Ga$_2$O$_4$Sr (No. 4) / r2SCAN meta-GGA / conduction-band effective mass at 11° from the normal to the (001) plane: 0.40 mₑ / electron mass transverse to that direction: 0.37 mₑ
BaO$_{13}$Ti$_6$ (No. 2) / r2SCAN meta-GGA / electron effective mass at 8° from the b axis: 3.3 mₑ / conduction-band effective mass 27° off the bc-plane normal: 6.8 mₑ / conduction-band effective mass at 18° from the normal to the (001) plane: 14 mₑ
Ba$_5$Bi$_2$O$_2$ (No. 123) / r²SCAN+rVV10 / electron effective mass in the ab plane: 0.48 mₑ / effective mass of electrons along the crystallographic c axis: 0.13 mₑ
C$_6$H$_4$CuNO$_2$ (No. 43) / r²SCAN+rVV10 / electron mass parallel to the b-axis: 2.1 mₑ / effective electron mass in the a direction: 3.1 mₑ / effective mass of electrons along the crystallographic c axis: 4.0 mₑ
Br$_9$Rb$_3$Sb$_2$ (No. 14) / r²SCAN+rVV10 / conduction-band effective mass 19° off the bc-plane normal: 0.66 mₑ / electron mass 19° off the c-axis: 0.90 mₑ / electron mass parallel to the b-axis: 1.1 mₑ
BaCa$_2$Cl$_8$Sr (No. 10) / r²SCAN+rVV10 / electron mass parallel to the b-axis: 0.52 mₑ / m$_e$* (17° from [101]): 0.70 mₑ / m$_e$* (18° from [10$\bar{1}$]): 0.87 mₑ
CsGeS$_3$Tl (No. 2) / r²SCAN+rVV10 / effective mass of electrons (14° from the normal to the a–c plane): 0.76 mₑ / effective electron mass at 16° to the a direction: 1.3 mₑ / conduction-band effective mass at 11° from the normal to the (001) plane: 2.0 mₑ
Ba$_4$O$_{10}$Ti$_3$ (No. 42) / r2SCAN meta-GGA / effective mass of electrons along the crystallographic c axis: 0.72 mₑ / effective electron mass in the a direction: 1.3 mₑ
C8H8HgN4S2 (Fdd2) / r²SCAN+rVV10 / effective electron mass in the a direction: 0.84 mₑ / effective mass of electrons along the crystallographic c axis: 15 mₑ / electron mass parallel to the b-axis: 16 mₑ
Cs$_2$Pm$_2$PuS$_6$ (No. 12) / r²SCAN+rVV10 / effective electron mass in the a direction: 25 mₑ
CuGaO$_8$W$_2$ (No. 15) / r2SCAN meta-GGA / electron mass parallel to the b-axis: 1.2 mₑ / effective electron mass at 7° to the a direction: 2.3 mₑ / conduction-band effective mass at 7° from the normal to the (001) plane: 4.6 mₑ
PS$_4$Yb (No. 142) / r2SCAN meta-GGA / electron effective mass in the ab plane: 16 mₑ / effective mass of electrons along the crystallographic c axis: 23 mₑ